crystal  space group  functional  remark  result
MoSTe on MoS2  -  r²SCAN+rVV10 with HSE06 band edges  this method failed a lab check: barrier for holes  valence band discontinuity ΔEv (positive if higher in the bottom layer) -1.39 eV
Al0.25Ga0.75N/GaN on ZnO(10−10)  -  HSE06 with spin–orbit coupling  this method failed a lab check: barrier for holes  valence band discontinuity ΔEv (positive if higher in the first layer) -0.150 eV
β-In₀.₅Ga₁.₅O₃/β-Al₀.₂₅In₀.₅Ga₁.₂₅O₃ heterojunction, strained to β-In₀.₅Ga₁.₅O₃ (2̄01)  -  a dielectric-dependent hybrid with spin–orbit coupling  this method failed a lab check: barrier for holes  valence band discontinuity ΔEv (positive if higher in the first layer) -0.0587 eV
fcc Co (100)/tetragonal YSi₂ (001)  -  r²SCAN+rVV10  -  work of separation 3.35 J/m^2; shortest interatomic distance across the interface 2.19 Å; work function of the film minus that of the substrate -0.0599 eV
ZrSc  P6̄m2, #187  DFT (r2SCAN)  -  formation energy 0.0 eV atom⁻¹
Pm-3m ScPd3(100) on Pnma PrScO3(101), fit 3  -  r²SCAN+rVV10  this method failed a lab check: work of separation  work of separation 2.40 J/m^2
cubic Si (110) on orthorhombic ZnSiN₂ (010)  -  r²SCAN+rVV10 with HSE06 band edges  -  valence band discontinuity ΔEv (positive if higher in the film) 2.53 eV; conduction band discontinuity ΔEc (positive if higher in the film) -1.23 eV
Pm-3m LaPd3(111) on Fm-3m Cu(111)  -  r²SCAN+rVV10  -  work of separation 2.80 J/m^2; shortest interatomic distance across the interface 2.48 Å; work function of the film minus that of the substrate -1.31 eV
P6/mmm HfB2(10-11) on R-3c Ga2O3(0001)  -  r²SCAN+rVV10  this method failed a lab check: work of separation  work of separation 2.00 J/m^2
half-Heusler YPtSb (110) on rhombohedral MgAl₂Se₄ (0001)  -  r²SCAN+rVV10 with HSE06 band edges  -  valence band discontinuity ΔEv (positive if higher in the film) 2.04 eV; conduction band discontinuity ΔEc (positive if higher in the film) 0.723 eV
tetragonal Mo₃B₂ (100)/cubic TlBr (110)  -  r²SCAN+rVV10  -  shortest interatomic distance across the interface 2.54 Å; interface dipole -0.102 eV
orthorhombic BaH₂ (011) on TiO₂ (110) [P4₂/mnm]  -  r²SCAN+rVV10 with HSE06 band edges  -  valence band discontinuity ΔEv (positive if higher in the film) 1.31 eV; conduction band discontinuity ΔEc (positive if higher in the film) 1.82 eV
fcc Pt (111)/orthorhombic Pd₇Se₄ (010)  -  r²SCAN+rVV10  -  work of separation 2.25 J/m^2; shortest interatomic distance across the interface 2.45 Å; work function of the film minus that of the substrate 0.800 eV
trigonal Ge₂As₂Te₅ (0001) on cubic CdS (111)A  -  r²SCAN+rVV10 with HSE06 band edges  -  valence band discontinuity ΔEv (positive if higher in the film) 0.608 eV; conduction band discontinuity ΔEc (positive if higher in the film) -1.05 eV
fcc Ag (100)/cubic TaN (100), lattice match 2  -  r²SCAN+rVV10  -  work of separation 1.72 J/m^2; shortest interatomic distance across the interface 2.45 Å; work function of the film minus that of the substrate 1.24 eV
hexagonal BaAgSb (0001)/rhombohedral Al₂O₃ (0001)  -  r²SCAN+rVV10  -  work of separation 1.40 J/m^2; shortest interatomic distance across the interface 2.53 Å; interface dipole -0.710 eV
cubic PbSe (100) on hexagonal MoTe₂ (0001), lattice match 2  -  r²SCAN+rVV10 with HSE06 band edges  -  valence band discontinuity ΔEv (positive if higher in the film) 0.487 eV; conduction band discontinuity ΔEc (positive if higher in the film) -0.411 eV
trigonal ZrTe₂ (0001) on top of hexagonal K₃As (101̄0)  -  r²SCAN+rVV10 with HSE06 band edges  this method failed a lab check: a barrier's change between two metals on one substrate  n-type Schottky barrier 0.350 eV; p-type Schottky barrier 0.379 eV
P-3m1 SrMg2Bi2(0001) on I-42d CdSiAs2(110)  -  r²SCAN+rVV10  -  work of separation 0.678 J/m^2; shortest interatomic distance across the interface 2.51 Å; interface dipole -1.20 eV
Fm-3m BaO(100) on Fm-3m Mg2Ge(111), fit 2  -  r²SCAN+rVV10  -  work of separation 0.996 J/m^2; shortest interatomic distance across the interface 2.02 Å; interface dipole -2.35 eV
orthorhombic Y₃Ge₅ (001) on top of orthorhombic Sb₂Se₃ (100)  -  r²SCAN+rVV10 with HSE06 band edges  this method failed a lab check: a barrier's change between two metals on one substrate  n-type Schottky barrier 0.276 eV; p-type Schottky barrier 1.07 eV
α-MoB (001) on top of cubic GaSb (100)  -  r²SCAN+rVV10 with HSE06 band edges  this method failed a lab check: a barrier's change between two metals on one substrate  n-type Schottky barrier 0.659 eV; p-type Schottky barrier -0.0447 eV
C15 YPt₂ (110)/c-BN (110)  -  r²SCAN+rVV10  this method failed a lab check: work of separation  work of separation 1.56 J/m^2
P63/mmc InGaO3(0001) on P63/mmc GaSe(0001)  -  r²SCAN+rVV10 with HSE06 band edges  -  valence band discontinuity ΔEv (positive if higher in the film) -3.66 eV; conduction band discontinuity ΔEc (positive if higher in the film) -2.16 eV